DFT results

Crystal & Space group & Method & Result \\
\hline
ZnCr2(PO4)2 & C2/c & r2SCAN+U & NN P–O separation 1.50 angstrom; NN Zn–O separation 1.87 angstrom; NN Cr–O separation 1.97 angstrom \\
AgCuHg2F8 & P-1 & DFT (r2SCAN) & NN Cu–F separation 1.88 angstrom; NN Ag–F separation 2.07 angstrom; NN Hg–F separation 2.23 angstrom \\
LiAm5Se8 & I-4 & DFT (r2SCAN) & NN Li–Se separation 2.89 angstrom; NN Am–Se separation 2.92 angstrom \\
Rb2CaUS4 & P2/m & r2SCAN+rVV10 & NN U–S separation 2.68 angstrom; NN Ca–S separation 2.84 angstrom; NN Rb–S separation 3.26 angstrom \\
Ta2As & Pnnm & DFT (r2SCAN) & NN Ta–As separation 2.58 angstrom \\
Ba4As & Cm & r2SCAN+rVV10 & NN Ba–As separation 3.35 angstrom \\
Ta5CrFe4 & P4/mmm & DFT (r2SCAN) & NN Ta–Fe separation 2.64 angstrom; NN Ta–Cr separation 2.65 angstrom \\
CoS (cobalt monosulfide) & P4/nmm & r2SCAN+rVV10 & NN Co–S separation 2.16 angstrom \\
Ta4WCr & P4/mmm & DFT (r2SCAN) & NN Ta–Cr separation 2.71 angstrom; NN Ta–W separation 2.77 angstrom \\
HfGa2Al8 & Immm & DFT (r2SCAN) & NN Ga–Al separation 2.63 angstrom; NN Al–Al separation 2.77 angstrom; NN Hf–Al separation 2.83 angstrom \\
Ti4WIn3 & P4/mmm & DFT (r2SCAN) & NN Ti–W separation 2.69 angstrom; NN Ti–In separation 2.95 angstrom \\
MgZrPdCu & F-43m & DFT (r2SCAN) & NN Mg–Cu separation 2.79 angstrom; NN Mg–Pd separation 2.79 angstrom; NN Zr–Pd separation 2.79 angstrom \\
Ca6Sn2Ge & P-62m & DFT (r2SCAN) & NN Ca–Ge separation 3.11 angstrom; NN Ca–Sn separation 3.16 angstrom \\
CoIr4Ga3 & I4/mmm & DFT (r2SCAN) & NN Ir–Ga separation 2.58 angstrom; NN Co–Ir separation 2.61 angstrom \\
Ti2RuGa3 & P63/mmc & DFT (r2SCAN) & NN Ga–Ga separation 2.48 angstrom; NN Ru–Ga separation 2.53 angstrom; NN Ti–Ga separation 2.86 angstrom \\
La2Pd5Ga & I4mm & DFT (r2SCAN) & NN Pd–Ga separation 2.47 angstrom; NN La–Pd separation 3.03 angstrom \\
Ag2V3SbS6 & Amm2 & DFT (r2SCAN) & NN V–S separation 2.33 angstrom; NN Ag–S separation 2.60 angstrom; NN Sb–S separation 2.66 angstrom \\
Ni3Pd2Pt6 & P-1 & DFT (r2SCAN) & NN Ni–Pd separation 2.65 angstrom; NN Pt–Pt separation 2.66 angstrom; NN Ni–Pt separation 2.67 angstrom \\
CaYTe2 & R-3m & r2SCAN+rVV10 & NN Y–Te separation 3.09 angstrom; NN Ca–Te separation 3.13 angstrom \\
In6Ga2Sn & C2/m & DFT (r2SCAN) & NN In–Ga separation 3.01 angstrom; NN Ga–Sn separation 3.05 angstrom \\
CaSi (calcium monosilicide) & Pnma & DFT (r2SCAN) & NN Si–Si separation 2.43 angstrom; NN Ca–Si separation 3.07 angstrom \\
epsilon-NiIn & - & DFT (r2SCAN) & NN Ni–In separation 2.61 angstrom; NN Ni–Ni separation 2.61 angstrom \\
Y2Sc3Ge4 & Pnma & DFT (r2SCAN) & NN Sc–Ge separation 2.72 angstrom; NN Ge–Ge separation 2.74 angstrom; NN Y–Ge separation 2.91 angstrom \\
C16H18S2 & P-1 & r2SCAN+rVV10 & NN C–H separation 1.08 angstrom; NN C–C separation 1.39 angstrom; NN C–S separation 1.76 angstrom \\
Ag7MgF12 & R-3 & DFT (r2SCAN) & NN Mg–F separation 1.98 angstrom; NN Ag–F separation 2.18 angstrom \\
Zr2Co3Sn2 & R3m & DFT (r2SCAN) & NN Zr–Co separation 2.64 angstrom; NN Co–Sn separation 2.65 angstrom \\
SrZnAsH & P4/nmm & DFT (r2SCAN) & NN Sr–H separation 2.47 angstrom; NN Zn–As separation 2.56 angstrom \\
K2CuAl3F12 & R-3m & DFT (r2SCAN) & NN Al–F separation 1.76 angstrom; NN Cu–F separation 2.27 angstrom; NN K–F separation 2.66 angstrom \\
Cu2HgO3 & Pmmn & DFT (r2SCAN) & NN Cu–O separation 1.91 angstrom; NN Hg–O separation 2.23 angstrom \\
BaS2F10 & C2/c & r2SCAN+rVV10 & NN S–F separation 1.59 angstrom; NN Ba–F separation 2.61 angstrom \\
VOF2 (vanadyl difluoride) & P31 & r2SCAN+U & NN V–O separation 1.62 angstrom; NN V–F separation 1.90 angstrom \\
GaSn2Bi & I-42d & r2SCAN+rVV10 & NN Ga–Sn separation 2.64 angstrom; NN Sn–Bi separation 2.94 angstrom \\